Computed values

We ran DFT (r2SCAN) on ZnCaSr$_4$ (P4/mmm) ((001) in-plane biaxial strain of -2.4%) and found that its density of states within about 0.2 eV of the Fermi level is 1.145 states/eV per atom, its energy relative to the unstrained cell is 4.675 meV/atom and its mean in-plane stress, positive in tension is -0.751 GPa.
We ran DFT (r2SCAN) on BaEu4Y4 (I4/mmm) and found that its density of states within about 0.2 eV of the Fermi level is 1.265 states/eV per atom, its spin polarisation near the Fermi level is 53.85 %, its shear modulus (Hill average) is 11.71 GPa, its Young's modulus (Hill average) is 29.77 GPa, its elastic constant C11 is 41.15 GPa and its elastic constant C12 is 2.32 GPa.
We ran WC on NiPtBa$_2$O$_6$ (Fm$\bar{3}$m) and found that its density of states within about 0.2 eV of the Fermi level is 0.715 states/eV per atom, its spin polarisation near the Fermi level is -76.13 % and its largest spin moment on one atom is 1.658 μB.
When Co4PdMn (Cm) is calculated with DFT (r2SCAN), the density of states within about 0.2 eV of the Fermi level is 0.879 states/eV per atom, the spin polarisation near the Fermi level is -68.19 % and the largest spin moment on one atom is 3.295 μB.
When B2 AlIr (8 GPa) is calculated with WC, the density of states within about 0.2 eV of the Fermi level is 0.281 states/eV per atom and the mean Fermi velocity is 4.369 10⁵ m/s.
When hexagonal titanium diboride ([1$\bar{1}$00]–[11$\bar{2}$0] shear strain: +1.12%) is calculated with HLE17, the density of states within about 0.2 eV of the Fermi level is 0.152 states/eV per atom and the mean Fermi velocity is 3.947 10⁵ m/s.
When Nb$_3$SeS (Cmcm) is calculated with r²SCAN+D3(BJ) (remark: doubtful), the density of states within about 0.2 eV of the Fermi level is 0.486 states/eV per atom.
When Nb4CrMoB4 (P4/m) (on the lattice of Nb4CrCuB4) is calculated with WC, the density of states within about 0.2 eV of the Fermi level is 0.337 states/eV per atom.